Computed values

LiGeBiSe3 (space group P3m1), P3m1 order with 50% unlike pairs by r²SCAN => volume 24.0 Å³/atom
tetragonal Ta3TiCr2Pt2 (space group I4mm), on the lattice of Ta3TiMo2Pt2 by PBEsol => density of states N(E) averaged over approximately EF ± 0.2 eV 0.860 states/eV per atom
monoclinic BaAs2O6 (space group C2/c), +1.5% uniaxial strain along [001] by r²SCAN => volume 14.3 Å³/atom
BaZn2Si2O7 (space group Cmcm), +3% shear strain between [100] and [001] by r²SCAN => E_onset (α = 10 μm⁻¹) 5.790 eV, reflectivity R(λ = 589 nm) 6.940 %, optical constant n at 589 nm 1.715, optical extinction coefficient at a wavelength of 589 nm 0.000, optical constant n at 193 nm 1.938, optical extinction coefficient at a wavelength of 193 nm 0.250
hexagonal BaHgIn (space group P6_3/mmc) by r²SCAN => D_calc 7.603 g/cm³, avg. NN distance rNN 3.209 Å, unit-cell parameter a 5.158 Å, unit-cell edge length c 8.583 Å, mean distance between the indium site and the 3 closest atoms 2.978 Å
MnGeO3 (space group Cmcm) by MGGAC (remark: not the ground state) => total magnetic moment per atom 1.00 Bohr magnetons per atom
rhombohedral TiWCSi (space group R3m) by MACE-MPA-0 (machine-learned potential) => volume 12.9 Å³/atom
hexagonal TiC (titanium carbide) (space group P-6m2) by HSE06 (remark: doubtful: it includes the strain energy of another functional's geometry) => energy relative to the rock-salt phase 776.5 meV/atom
tetragonal NaHS (sodium hydrosulfide) (space group P4/nmm) by LDA => volume 16.8 Å³/atom
rhombohedral WSn2S6 (space group R-3) by rVV10 (remark: without LO-TO splitting) => highest phonon wavenumber at q = 0 (without LO–TO splitting) 350 cm⁻¹
monoclinic AgMnInTe3 (space group Cm), spins parallel by HSE06 => calculated bandgap 1.01 eV
trigonal Lu3Cu3SeS5 (space group P31m), +4.5% shear strain between [1-100] and [11-20] by DSH => calculated lowest direct band-gap energy E_dir 3.358 eV
monoclinic FeAuBi4 (space group P2/m) by r²SCAN (remark: doubtful: it includes the strain energy of another functional's geometry) => enthalpy of formation 0.20 eV atom⁻¹
tetragonal Cu2HgSiS4 (space group I-42m), at 6 GPa by PBEsol => volume 17.7 Å³/atom
hexagonal MgCdZnSe3 (space group P6_3mc) by PBEsol => CBM effective mass 0.10 m_0
rhombohedral GaBP2 (space group R3m), on the lattice of GaBAs2 by r²SCAN => K0 60 GPa